Computed values

According to hybrid DFT (HSE06), Cu5 Sn1 [No. 155] has a volume of 13.6 Å³/atom.
At the hybrid DFT (HSE06) level, CsRbBr2 [P-3m1] (2 + 2 superlattice) shows a calculated band gap of 5.10 eV.
At the rSCAN level, Ge1 Nb1 Pd1 [No. 194] shows a volume of 15.8 Å³/atom.
According to r2SCAN+rVV10, tungsten [No. 223] (biaxial ε_∥ = +1.5%, (001) plane) has a density of states within about 0.2 eV of the Fermi level of 0.292 states/eV per atom, an energy relative to the unstrained cell of 15.60 meV/atom and a mean in-plane stress, positive in tension of 10.22 GPa.
At the SevenNet-l3i5 (machine-learned potential) level, ZnCdCu4O6 [Pmm2] shows a shear modulus (Hill average) of 30.50 GPa, a Young's modulus (Hill average) of 79.70 GPa, a Poisson's ratio (Hill average) of 0.307, a longitudinal speed of sound in a polycrystal of 4.187 km/s, a transverse speed of sound in a polycrystal of 2.211 km/s and an elastic Debye temperature of 324.1 K.
According to DFT (r2SCAN), BaPbF4 [P4/mmm] has a formation energy of -3.37 eV/atom.
At the hybrid DFT (HSE06) level, Cu1 Sr2 [No. 58] (remark: without LO-TO splitting) shows a highest zone-center phonon of 130 cm-1.
At the optB88-vdW level, V3Mo5 [P4/mmm] (at 4 GPa) (remark: doubtful: the average over energy may be far from the value at the Fermi level itself, and can even change the other way) shows a density of states within about 0.2 eV of the Fermi level of 0.565 states/eV per atom.
At the DFT (PBEsol) level, Bi2 Cl1 I1 O2 [No. 99] shows an elastic constant C33 of 19.84 GPa, an elastic constant C44 of 13.91 GPa, a Poisson's ratio (Hill average) of 0.230, a longitudinal speed of sound in a polycrystal of 2.811 km/s, a transverse speed of sound in a polycrystal of 1.664 km/s and an elastic Debye temperature of 197.4 K.
According to DFT (r2SCAN), wolframite-type GaTaO4 [P2/c] has a volume of 10.6 Å³/atom.
According to PET-OMat-S (machine-learned potential), Au8 Mo1 [No. 139] has a formation energy of 0.15 eV/atom.
At the DFT (r2SCAN) level, wurtzite BeO [P63mc] (+2% biaxial strain in the (10-10) plane, other dimensions held) shows a calculated band gap of 8.08 eV. In experiments on unstrained BeO (P63mc), the band gap is 10.4 eV.
At the DFT (PBEsol) level, Ag6 Ca1 In2 Sr3 [No. 6] shows a formation energy of -0.32 eV/atom.
According to MACE-MPA-0 (machine-learned potential), As1 Be1 Cs1 [No. 187] has a bulk modulus of 41 GPa.
At the DFT (r2SCAN) level, zirconium titanate [No. 5] shows a lowest optical phonon at the zone centre (negative if imaginary) of 117.7 cm⁻¹, a mean lattice thermal conductivity at 300 K of 5.583 W/(m K) and a mean lattice thermal conductivity at 300 K with a single isotope of each element of 5.604 W/(m K).
According to SG4, wurtz-stannite AgCd2GaSe4 [Pmn21] has a hole mass (harmonic mean over directions) of 0.169 m_e.
According to hybrid DFT (HSE06), beta-cristobalite SiO2 [I-42d] has a lattice constant a of 5.034 Å, a lattice constant c of 7.333 Å, a density of 2.147 g/cm³, a mean distance to the nearest neighbour of 1.609 Å, a shortest distance from Si to its first shell of neighbours of 1.609 Å and a longest distance from Si to its first shell of neighbours of 1.609 Å. Experimentally, it has a = 5.07, c = 7.17 Å (β-cristobalite). Experimentally, SiO2 (hexagonal) has a density of 2650 kg/m³ (298 K).
According to DFT (PBEsol), isoferroplatinum (FePt₃) (remark: not the ground state) has a magnetic moment of 1.05 μB/atom. In the lab, FePt3 (disordered, Fm-3m) shows a saturation moment per atom of 1 μB (disordered by plastic deformation, 24.9 at.% Fe).
According to r2SCAN+D3(BJ)-ATM, Ca2Zn3CdGa2Al2 [C2] has a calculated band gap of 0.00 eV.
At the rVV10 level, aluminium monoxide [No. 44] shows a volume of 15.0 Å³/atom.
According to LDA+U, SrCoO6I [P312] has a lowest optical phonon at the zone centre (negative if imaginary) of 133.9 cm⁻¹.
At the optB88-vdW level, Pt10GaSn [P-1] shows a density of states within about 0.4 eV of the Fermi level of 0.848 states/eV per atom.
At the DFT (PBEsol) level, Mn1 Ni4 Pt1 [No. 65] (-0.75% [100] uniaxial strain) shows a volume of 11.5 Å³/atom.
According to PET-OMat-S (machine-learned potential), Hf2GaN [R-3m] (remark: without LO-TO splitting) has a highest zone-center phonon of 527 cm-1.